Q: What does r2SCAN give for the As$_{Ga}^{0}$ defect (site 3 of 4) in Ga$_2$Al$_2$N$_3$As (Cm, No. 8) (calculated in a cell of 32 atoms)?
A: The largest displacement magnitude among host-lattice atoms is 0.442 Å.

Q: What does r2SCAN give for the O$_{i}^{0}$ defect in BaNbP$_2$O$_8$ (C2/m, No. 12) (calculated in a cell of 36 atoms)?
A: The largest displacement magnitude among host-lattice atoms is 1.129 Å.

Q: What does r2SCAN give for the O$_{i}^{0}$ defect in Cd$_3$Zn$_4$S$_4$Se$_3$ (R3m, No. 160) (calculated in a cell of 42 atoms)?
A: The largest displacement magnitude among host-lattice atoms is 1.296 Å.

Task: estimate the r2SCAN result for a neutral As interstitial in Hf3ZrSb2As2 (P3m1) (32-atom cell).
Answer: largest displacement magnitude among host-lattice atoms 0.451 Å